DFT-r2SCAN predicts that Sc2HfCu4Si4 (Immm) has an average Sc Bader charge of 1.56 e, an average Hf Bader charge of 1.58 e, an average Cu Bader charge of -0.39 e and an average Si Bader charge of -0.78 e.

DFT-r2SCAN predicts that CaAu3Si2 (C2/m) has a density of states at the Fermi level with spin-orbit coupling of 0.34 per eV per atom.

DFT-r2SCAN gives HfTa2Al2 (P4/mbm) a ΔE_f of -0.3 eV/atom.

r²SCAN + SOC gives CaMg3Si4O12 (C2) a spin-splitting energy ΔE (VB) of 2 meV and a magnitude of the conduction-band spin splitting of 0.00 meV.

DFT-r2SCAN gives La2Mg4PtCu (Amm2) an elastic stiffness constant C11 of 78.0 GPa, an elastic stiffness constant C12 of 48.8 GPa, an elastic stiffness constant C13 of 29.9 GPa, an elastic stiffness constant C22 of 81.1 GPa, an elastic stiffness constant C23 of 45.5 GPa and an elastic stiffness constant C33 of 97.1 GPa.

DFT-r2SCAN predicts that MgZrIrPd (F-43m) has an average Mg Bader charge of 1.60 e, an average Zr Bader charge of 1.74 e, an average Ir Bader charge of -2.13 e and an average Pd Bader charge of -1.21 e.

DFT-r2SCAN gives Rb2GaB5O10·4H2O (C222_1) a r2SCAN gap without SOC of 5.72 eV.

r²SCAN+U shifted to the HSE06 gap gives Sr2CoCmO6 (P-1) a static refractive index n(0) of 2.89, a high-frequency dielectric constant ε_∞ of 8.33, a refractive index at 589 nm of 3.34, a static electronic birefringence of 0.613, a birefringence Δn at 589 nm of 2.076 and a direct absorption edge (α = 1 μm⁻¹) of 1.36 eV.